{"formula": "N diffusion along the (21-31) twin boundary in hcp Ru", "xc": "PBEsol", "remark": "the same calculation in r2SCAN missed its lab check", "segregation energy from its most stable site in bulk Ru (negative if bound) [eV]": -1.74}